formula, symmetry, case, method, remark, result
Hf5Sb3, "Fmmm, #69", "neutral Hf vacancy (V_Hf) (11-fold site), 32-atom cell", r2SCAN+SOC, -, DOS within ~0.4 eV of EF 0.507 states/eV per atom
Al3Zn4CuLa2, "P-4m2, #115", "neutral Al on the La site (Al_La), 30-atom cell", r2SCAN, -, DOS within ~0.4 eV of EF 0.404 states/eV per atom
Al5NiLa3, "P31m, #157", -, AM05, -, DOS within ~0.4 eV of EF 0.686 states/eV per atom
Y3Pt2Ni, P21/m, "Ca substituting for Y (next to 1 Ni and 6 Pt), 1 in 12", HSE06, -, DOS within ~0.4 eV of EF 0.502 states/eV per atom
AlZn2Au2, "P2/c, #13", -, BEEF-vdW, -, DOS within ~0.4 eV of EF 0.294 states/eV per atom
La5Sn3Cl, P63/mcm, "neutral N interstitial, 36-atom cell", PBEsol, "doubtful: the average over energy may be far from the value at the Fermi level itself, and can even change the other way", DOS within ~0.4 eV of EF 0.773 states/eV per atom
Hf2TiNbSi8, C222, "neutral Nb-on-Hf antisite, 36-atom cell", rev-vdW-DF2, -, DOS within ~0.4 eV of EF 0.262 states/eV per atom
Pd9HfMg2, "P4/mmm, #123", "neutral Pd on the Mg site (Pd_Mg), 48-atom cell", HSE06, -, DOS within ~0.4 eV of EF 0.511 states/eV per atom
Ga2NAs, "Cm, #8", "neutral Ga vacancy (V_Ga) (next to 1 N), 32-atom cell", r2SCAN, -, DOS within ~0.4 eV of EF 0.140 states/eV per atom
AlNiFeTi, "F-43m, #216", "neutral Ni vacancy (V_Ni), 32-atom cell", r2SCAN+rVV10, -, DOS within ~0.4 eV of EF 0.472 states/eV per atom; spin polarization around the Fermi energy 28.04 %; total magnetic moment per cell 4.057 Bohr magnetons
ScMgSe2, "P-3m1, #164", -, AM05, -, DOS within ~0.4 eV of EF 0.365 states/eV per atom
Mo2SiGe3, "Cm, #8", "neutral Si vacancy (V_Si), 36-atom cell", PBEsol, -, DOS within ~0.4 eV of EF 0.377 states/eV per atom
Sc2Pd3Al, P-3m1, -, PBEsol, -, DOS within ~0.4 eV of EF 0.566 states/eV per atom; isotropic shear modulus μ (Hill approximation) 38.39 GPa; Young's modulus (Voigt–Reuss–Hill average) 105.3 GPa; single-crystal elastic constant C11 199.8 GPa; single-crystal elastic constant C12 108.0 GPa; single-crystal elastic constant C13 101.0 GPa
B2 AlPd, "Pm-3m, #221", "substitutional Cd on the Pd site (Cd_Pd), 1 in 16", HSE06, -, DOS within ~0.4 eV of EF 0.268 states/eV per atom
AlIn5As6, "P-1, #2", "neutral Al interstitial (Al_i), 36-atom cell", HSE06, -, DOS within ~0.4 eV of EF 0.331 states/eV per atom
AlZnMg, "P31m, #157", "neutral Zn vacancy (V_Zn) (next to 6 Al and 3 Mg), 27-atom cell", r2SCAN, -, DOS within ~0.4 eV of EF 0.339 states/eV per atom
tetragonal YC2, I4/mmm, -, HSEsol, -, DOS within ~0.4 eV of EF 0.212 states/eV per atom
D022 Al3Ti, -, -, WC, -, DOS within ~0.4 eV of EF 0.459 states/eV per atom
YAuIn, P31m, -, PBEsol, -, DOS within ~0.4 eV of EF 0.420 states/eV per atom
Sc2TeSe, "P-6m2, #187", "neutral Se on the Te site (Se_Te), 48-atom cell", MS-PBEl, -, DOS within ~0.4 eV of EF 0.679 states/eV per atom
MoZr2Hf2C5, "R3m, #160", "neutral Hf vacancy (V_Hf) (site 1 of 2), 30-atom cell", OFR2, "doubtful: the cells may differ in a second way, such as a distortion that only some of them made, so their differences needn't come from the stated change", DOS within ~0.4 eV of EF 0.366 states/eV per atom
InSc2Se, "P63/mmc, #194", "substitutional Cd on the In site (Cd_In), 1 in 8", PBEsol, -, DOS within ~0.4 eV of EF 0.615 states/eV per atom
Zr3MgN, "Cmcm, #63", -, r2SCAN+D3(BJ)-ATM, -, DOS within ~0.4 eV of EF 0.600 states/eV per atom
PdRhV6, "Pm-3, #200", "neutral Rh vacancy (Vac_Rh), 32-atom cell", r2SCAN, -, DOS within ~0.4 eV of EF 1.132 states/eV per atom